When Ag_Au in intermetallic Sr3Pt7Au2 (C2/m) (1 out of 6) is calculated with vdW-DF-cx, the N(E) within ~0.4 eV of EF is 0.512 states/eV per atom.

We ran SOGGA11 on a neutral Sr vacancy (4-fold site) in Sr5Cu3 (Fmmm) (32-atom cell) and found that its N(E) within ~0.4 eV of EF is 0.756 states/eV per atom.

When Au substituting for Pd (next to 4 Ag and 8 Pd) in HfPd6Ag (P4/mmm) (1 in 24) is calculated with DFT-PBEsol, the N(E) within ~0.4 eV of EF is 0.760 states/eV per atom.

When neutral Mo_Cr in intermetallic Mo4Cr (I4/m) (25-atom supercell) is calculated with hybrid DFT (HSE06), the N(E) within ~0.4 eV of EF is 0.479 states/eV per atom.

When Pb_Pd (site 3 of 3) in HfPd3Te7Se (P3m1) (1 out of 9) is calculated with HSEsol, the N(E) within ~0.4 eV of EF is 0.297 states/eV per atom.

When a neutral Cu-on-In antisite (14-fold site) in TiCu5In2 (P4/mmm) (32-atom cell) is calculated with DFT (r2SCAN), the N(E) within ~0.4 eV of EF is 0.418 states/eV per atom.

We ran DFT (r2SCAN) on Au_Pd (site 2 of 4) in intermetallic Pd9AgBi2 (P4/mmm) (1 out of 18) and found that its N(E) within ~0.4 eV of EF is 0.520 states/eV per atom.

We ran optB88-vdW on Te substituting for S (site 4 of 4) in TaPt3S4Se4 (P3m1) (1 in 12) and found that its N(E) within ~0.4 eV of EF is 0.231 states/eV per atom.